gaseous ReO(NH2), name: amidooxorhenium | binary-encounter-Bethe (BEB) theory on G0W0 levels//ωB97X-D3(BJ) (remark: not checked against measurements) | 50 eV total electron ionisation (EI) cross-section 10.0 Å² | 70 eV total electron ionisation (EI) cross-section 10.5 Å² | 100 eV total electron ionisation (EI) cross-section 10.2 Å² | 200 eV total electron ionisation (EI) cross-section 8.24 Å² | 500 eV total electron ionisation (EI) cross-section 4.93 Å² | 1000 eV total electron ionisation (EI) cross-section 3.01 Å²
monoclinic HfO2, tin–titanium complex (SnHf–TiHf), defect charge +1, electron spin 1/2, point symmetry ~C1 | PBEsol on HSE06 geometries | spin population summed over all Hf atoms -0.03 electrons | spin population summed over all O atoms 1.06 electrons | spin population summed over all Sn atoms 0.00 electrons | spin population summed over all Ti atoms -0.03 electrons
SiO2-on-Si3N4 structure, N atom (bonded to 1 H at 1.01 Å and 2 Si at 1.71 to 1.75 Å; 5.1 Å from the defect's centre; 2.9 Å into the amorphous Si3N4 from the other interface) at an N vacancy (charge -1; 5.8 Å into the amorphous Si3N4 from the interface) in a stack | r2SCAN ΔSCF on HSE06 geometries (remark: atoms' shifts narrowly missed their lab check; one small model of the interface; a lower structure may be missing) | N 1s core-level shift with respect to the mean binding energy in the interior of a-Si3N4 without the defect 0.24 eV
gaseous LaO(OH), name: hydroxooxolanthanum | binary-encounter-Bethe (BEB) theory on G0W0 levels//ωB97X-D3(BJ) (remark: not checked against measurements) | 70 eV total electron ionisation (EI) cross-section 11.0 Å² | 100 eV total electron ionisation (EI) cross-section 10.8 Å² | 200 eV total electron ionisation (EI) cross-section 8.72 Å² | 500 eV total electron ionisation (EI) cross-section 5.20 Å² | 1000 eV total electron ionisation (EI) cross-section 3.17 Å²